DFT results

Task: estimate the HISS result for an O vacancy near the interface of amorphous HfO2 on amorphous In3GaZn2O8 (0.5 Å into the amorphous In3GaZn2O8 from interface 2) (remark: one site in one model; one charge is only metastable; the defect moves or rebonds away from this site; a lower structure may be missing; the same calculation in HSE06 missed its lab check).
Answer: (+2/+1) charge transition level above the a-In$_3$GaZn$_2$O$_8$ VBM 4.46 eV

Task: estimate the TASK result for missing O atom with S added, near the boundary of amorphous Al$_2$O$_3$ on amorphous In$_3$GaZn$_2$O$_8$ (depth in a-Al$_2$O$_3$ = 0.4 Å, relative to interface 1) (remark: one site in one model; a metastable level in HSE06; the passivant doesn't stay bonded at the defect; its depth differs with its charge; the same calculation in HSE06 missed its lab check).
Answer: (+4/+3) charge transition level above the a-In$_3$GaZn$_2$O$_8$ VBM 0.99 eV